formula & symmetry & case & observed & method & remark & result \\
\hline
Mg2TaN3 & C2/m & holes & - & r2SCAN + SOC & - & max. power factor/τ (T = 300 K) 13 ×10¹⁰ W/(m K² s); max. power factor/τ (T = 600 K) 39 ×10¹⁰ W/(m K² s); max. power factor/τ (T = 900 K) 63 ×10¹⁰ W/(m K² s) \\
BaCl2·H2O & Pnma & conduction electrons & - & r2SCAN + SOC & - & highest power factor normalised by the relaxation time at 300 K with a Seebeck coefficient of magnitude no less than 100 microvolts per K 4.1 ×10¹⁰ W/(m K² s) \\
Al1 B14 Li1 & Imma & positive charge carriers (holes) & - & HSE06 + SOC & - & highest power factor normalised by the relaxation time at 300 K with a Seebeck coefficient of magnitude no less than 100 microvolts per K 14 ×10¹⁰ W/(m K² s) \\
Mn1 O6 Sm2 Ti1 & P2_1/c & - & - & r2SCAN+U & - & mean force-constant self-term for Sm 213 N/m; mean force-constant self-term for Mn 156 N/m; mean force-constant self-term for Ti 332 N/m; mean force-constant self-term for O 170 N/m \\
Ca1 O6 Pt1 Sr3 & R-3c & conduction electrons & - & HSE06 + SOC & - & S (900 K, doping 1e+18 cm⁻³) -850 μV/K; S (900 K, doping 1e+19 cm⁻³) -651 μV/K; S (900 K, doping 1e+20 cm⁻³) -453 μV/K; S (900 K, doping 1e+21 cm⁻³) -253 μV/K \\
Te4 Zr5 & I4/m & - & - & DFT (r2SCAN) & - & percent expansion of the a axis for 1% volume expansion 0.34; percentage change in lattice constant c for a volume change of 1% 0.33 \\
Li1 Mo2 O8 Tl3 & P6_3mc & - & - & DFT (r2SCAN) & - & largest longitudinal piezoelectric stress constant 0.96 C m⁻²; largest longitudinal piezoelectric charge coefficient 32.4 pC/N; magnitude of the hydrostatic piezoelectric coefficient d_h 10.2 pC/N; maximum longitudinal g coefficient 172 mV m/N; largest squared electromechanical coupling coefficient for thickness vibration 11.9 %; max. thickness-shear k² 7.7 % \\
O6 Sb1 Sc1 Ti1 & P-31c & at 600 K & - & DFT (r2SCAN) & - & a-axis lattice thermal conductivity of a single 100 nm grain 3.1 W m-1 K-1; κ_L along b in a single 100 nm grain 3.1 W m-1 K-1; κ_L ∥ c (within one 100 nm grain) 2.6 W m-1 K-1 \\
6H-ZnSe & - & - & ZnSe (F-43m): formation enthalpy = -163 kJ/mol (298 K) & DFT (r2SCAN) & - & E_f -0.85 eV atom⁻¹ \\
F2 O3 Os1 & P2_1/c & - & - & r2SCAN+rVV10 & - & mean force-constant self-term for Os 1253 N/m; mean force-constant self-term for O 360 N/m; mean force-constant self-term for F 154 N/m \\
Ag2 S5 Sr2 Zr1 & C2/m & conduction electrons & - & r2SCAN + SOC & The undoped crystal's own electrons and holes change the coefficient by 10 μV/K or more up to 10¹⁸ per cm³ at 600 K and up to 10¹⁹ at 900 K, and the second set's often at heavier doping and lower temperature too. Those values hang on the gap, and on giving electrons and holes the same relaxation time. r2SCAN usually makes a gap too narrow. HSE06 gives these bands a gap of 1.16 eV & S (300 K, doping 1e+18 cm⁻³) -479 μV/K; S (300 K, doping 1e+19 cm⁻³) -286 μV/K; S (300 K, doping 1e+20 cm⁻³) -120 μV/K; S (300 K, doping 1e+21 cm⁻³) -25 μV/K \\
Cu2MgSiS4 & Pmn21 & - & - & DFT (r2SCAN) & - & percent expansion of the a axis for 1% volume expansion 0.32; percent change in lattice parameter b per 1% change in volume 0.39; percentage change in lattice constant c for a volume change of 1% 0.30 \\